First-principles data

[transition-state theory on r2SCAN+rVV10] clean Cu(111), reaction SiMe2(NMe2)2 → C6H17N2Si* + H* (by C-H scission; SiMe2(NMe2)2 = bis(dimethylamino)dimethylsilane), 0.88 nm² supercell, gas pressure 10 Pa (remark: this method missed its lab check on sticking probabilities): E_a(from adsorbed state, 250 °C) in the Arrhenius rate law = 0.96 eV, log10 of the prefactor of the reaction from the adsorbed state in s⁻¹ at 250 °C = 14.9, log10 of the first-order rate constant for reaction of the adsorbed species, in s⁻¹, at 250 °C = 5.6, base-10 logarithm of the reverse rate coefficient in s⁻¹ at 250 °C = 9.9, decadic logarithm of the reaction probability per incident molecule at 250 °C = -3.8